Task: estimate the r²SCAN result for Nb2VSe4 [C2/m] (remark: not the ground state).
Answer: lattice parameter a 13.81 Å, cell length b 3.536 Å, unit-cell parameter c 6.342 Å, density 6.584 g/cm^3, average nearest-neighbour interatomic distance 2.584 Å and lattice parameter β (conventional cell) 115.8 deg

Task: estimate the r²SCAN result for Pb substituting for Ag in Ag2SiTe3 [Cm] (1 in 12).
Answer: lattice parameter a 7.719 Å, cell length b 13.11 Å, unit-cell parameter c 7.355 Å, average bond length at the dopant site (4 nearest neighbors) 3.160 Å and volumetric strain based on volume per atom 1.545 %

Q: What does r²SCAN give for C substituting for N (site 3 of 4) in Ta2Nb5N7 [P-6m2] (14.3% C)?
A: The lattice parameter a is 2.962 Å, the unit-cell parameter c is 20.12 Å, the average bond length at the dopant site (6 nearest neighbors) is 2.222 Å and the volumetric strain based on volume per atom is 0.752 %.

Task: estimate the HSE result for ordered Cd0.625Hg0.25Zn0.125S [P1, No. 1].
Answer: lattice parameter a 4.125 Å, cell length b 7.900 Å and unit-cell parameter c 12.84 Å

Task: estimate the r²SCAN result for a Cu(Zn) center (site 1 of 4) in ordered Mg0.375Hg0.125Zn0.5Te [P3m1, No. 156] (1 in every 12 substituted).
Answer: lattice parameter a 4.430 Å, unit-cell parameter c 29.36 Å, average bond length at the dopant site (4 nearest neighbors) 2.626 Å and volumetric strain based on volume per atom -0.591 %

Q: What does GGA-PBEsol give for an O(N) center (site 3 of 6) in ScAl2B3N6 [Cm, No. 8] (with 8.33% oxygen)?
A: The lattice parameter a is 11.05 Å, the cell length b is 2.835 Å, the unit-cell parameter c is 6.777 Å, the average bond length at the dopant site (2 nearest neighbors) is 1.629 Å and the volumetric strain based on volume per atom is 0.716 %.

Q: What does HSE give for a S(F) center in Rb2OsF2Br4 [C2/m, No. 12] (1 in every 8 substituted)?
A: The lattice parameter a is 12.10 Å, the cell length b is 7.674 Å, the unit-cell parameter c is 7.550 Å, the mean nearest-neighbor distance d_NN of the dopant site is 2.088 Å and the volumetric strain based on volume per atom is 0.471 %.

Q: What does GGA-PBEsol give for a Gd(Hf) center in rock-salt HfC (1 in every 16 substituted)?
A: The lattice parameter a is 4.631 Å, the average bond length at the dopant site (6 nearest neighbors) is 2.383 Å and the volumetric strain based on volume per atom is 1.591 %.

Q: What does r²SCAN give for an O(N) center (next to 2 Ga and 2 In) in ordered In0.5Ga0.25Al0.25N [Amm2, No. 38] (with 12.5% oxygen)?
A: The lattice parameter a is 3.338 Å, the cell length b is 6.632 Å, the unit-cell parameter c is 9.580 Å, the average bond length at the dopant site (4 nearest neighbors) is 2.100 Å and the volumetric strain based on volume per atom is 1.400 %.

Task: estimate the r²SCAN result for As substituting for Se (site 2 of 5) in Cd6Zn2Se5Te3 [P3m1] (1 in 15).
Answer: lattice parameter a 4.348 Å, unit-cell parameter c 28.86 Å, average bond length at the dopant site (4 nearest neighbors) 2.575 Å and volumetric strain based on volume per atom -0.134 %

Task: estimate the r²SCAN result for CsRbCd2Sb2 [P4mm].
Answer: lattice parameter a 4.947 Å and unit-cell parameter c 8.870 Å

Q: What does GGA-PBEsol give for BaBr2F8 [I-4, No. 82]?
A: The lattice parameter a is 9.747 Å and the unit-cell parameter c is 8.009 Å.

Q: What does r2SCAN+rVV10 give for a Bi(Ti) center in W2TiMoTe8 (tungsten titanium molybdenum telluride) [Pmm2, No. 25] (1 in every 4 substituted)?
A: The lattice parameter a is 3.601 Å, the cell length b is 14.09 Å, the unit-cell parameter c is 6.293 Å, the average bond length at the dopant site (6 nearest neighbors) is 3.011 Å and the volumetric strain based on volume per atom is 2.143 %.

Task: estimate the r²SCAN result for a Sb(Pb) center in CaPb4S5 (calcium lead sulfide) [I4/m, No. 87] (1 in every 12 substituted).
Answer: lattice parameter a 9.366 Å, unit-cell parameter c 5.918 Å, average bond length at the dopant site (6 nearest neighbors) 2.860 Å and volumetric strain based on volume per atom -0.366 %

Q: What does r²SCAN give for Se substituting for Te in Ag3VTe4 [P-43m] (1 in 16)?
A: The lattice parameter a is 6.392 Å, the average bond length at the dopant site (4 nearest neighbors) is 2.546 Å and the volumetric strain based on volume per atom is -0.761 %.

Q: What does r²SCAN give for the Sc-Zr-Zn compound ScZr2Zn6 [P6/mmm, No. 191]?
A: The lattice parameter a is 7.421 Å, the unit-cell parameter c is 3.218 Å, the density is 6.704 g/cm^3, the average nearest-neighbour interatomic distance is 2.631 Å and the minimum interatomic distance is 2.470 Å.

Q: What does r²SCAN give for a Ni(Al) center (8-fold site) in Pd-Al compound Pd5Al3 [Pbam, No. 55] (1 in every 12 substituted)?
A: The lattice parameter a is 5.374 Å, the cell length b is 10.55 Å, the unit-cell parameter c is 3.998 Å, the average bond length at the dopant site (8 nearest neighbors) is 2.601 Å and the volumetric strain based on volume per atom is -0.829 %.

Q: What does GGA-PBEsol give for an Ir(Ni) center in hcp Ni (with 4.17% iridium)?
A: The lattice parameter a is 2.462 Å, the unit-cell parameter c is 4.038 Å, the average bond length at the dopant site (12 nearest neighbors) is 2.492 Å and the volumetric strain based on volume per atom is 1.837 %.

Task: estimate the r²SCAN result for a Mo(Fe) center in Zr-Nb-Fe compound Zr2Nb3Fe [R-3m, No. 166] (1 in every 4 substituted).
Answer: lattice parameter a 5.603 Å, unit-cell parameter c 12.48 Å, average bond length at the dopant site (6 nearest neighbors) 2.717 Å and volumetric strain based on volume per atom 1.393 %

Q: What does r²SCAN give for a Cu(Ni) center in Ti-Ta-Ni-Au compound TiTaNiAu [P4mm, No. 99] (1 in every 8 substituted)?
A: The lattice parameter a is 3.200 Å, the unit-cell parameter c is 6.044 Å, the average bond length at the dopant site (14 nearest neighbors) is 2.877 Å and the volumetric strain based on volume per atom is 0.285 %.

Task: estimate the r²SCAN result for a B(C) center (site 5 of 6) in Ta2TiSi3C6 [P3m1, No. 156] (1 in every 18 substituted).
Answer: lattice parameter a 3.233 Å, unit-cell parameter c 16.15 Å, average bond length at the dopant site (4 nearest neighbors) 2.044 Å and volumetric strain based on volume per atom 0.975 %

Q: What does r²SCAN give for δ-Pd2Al3?
A: The lattice parameter a is 4.216 Å and the unit-cell parameter c is 5.165 Å.
Experimentally, it has a = 4.216, c = 5.166 Å (hexagonal, X-ray diffraction).

Task: estimate the r²SCAN result for Cl substituting for S in Cs2Pt3S4 [Fmmm] (1 in 16).
Answer: lattice parameter a 6.436 Å, cell length b 10.98 Å, unit-cell parameter c 14.16 Å, average bond length at the dopant site (3 nearest neighbors) 2.888 Å and volumetric strain based on volume per atom 1.256 %

Q: What does r²SCAN give for δ-AuSn [P63/mmc]?
A: The lattice parameter a is 4.359 Å and the unit-cell parameter c is 5.592 Å.
As measured, it has a = 4.322, c = 5.523 Å (hP4).

Task: estimate the r²SCAN result for the Mg-Ti-Pt compound MgTiPt6 [P4/mmm, No. 123].
Answer: lattice parameter a 3.924 Å and unit-cell parameter c 7.824 Å

Q: What does r²SCAN give for the Ir-Pt-Ni-Al compound Ir2PtNiAl4 [P4mm, No. 99]?
A: The lattice parameter a is 2.948 Å and the unit-cell parameter c is 12.20 Å.

Q: What does r²SCAN give for Ru substituting for Ni in LaNiO3 [R-3c] (25% Ru)?
A: The lattice parameter a is 5.529 Å, the unit-cell parameter c is 13.52 Å, the average bond length at the dopant site (6 nearest neighbors) is 1.952 Å and the volumetric strain based on volume per atom is 5.686 %.

Task: estimate the r²SCAN result for Rh2AgGa2 [P4/mbm].
Answer: lattice parameter a 7.125 Å, unit-cell parameter c 2.909 Å, density 10.19 g/cm^3, average nearest-neighbour interatomic distance 2.567 Å and minimum interatomic distance 2.524 Å

Task: estimate the r²SCAN result for Ti6N [P-31m].
Answer: lattice parameter a 5.115 Å and unit-cell parameter c 4.752 Å

Task: estimate the r²SCAN result for an Ir(Rh) center in Sr3Au2Rh2Ge4 (strontium gold rhodium germanide) [C2/m, No. 12] (1 in every 6 substituted).
Answer: lattice parameter a 6.122 Å, cell length b 25.67 Å, unit-cell parameter c 4.309 Å, average bond length at the dopant site (4 nearest neighbors) 2.486 Å and volumetric strain based on volume per atom -0.062 %

Task: estimate the r²SCAN result for In3Ga4P4As3 [R3m, No. 160].
Answer: lattice parameter a 4.054 Å and unit-cell parameter c 69.84 Å

Task: estimate the HSE result for Sn2ZnO3 [Pmn21].
Answer: lattice parameter a 3.324 Å, cell length b 4.987 Å, unit-cell parameter c 14.46 Å, density 4.862 g/cm^3, average nearest-neighbour interatomic distance 1.995 Å and mean nearest-neighbour (NN) distance of zinc for a coordination number of 3 1.902 Å